Computed values

orthorhombic RhGe, (001) facet, 12.9 Å film by optB88-vdW (remark: doubtful: it includes the strain energy of another functional's geometry) -> surface energy 1.68 J/m2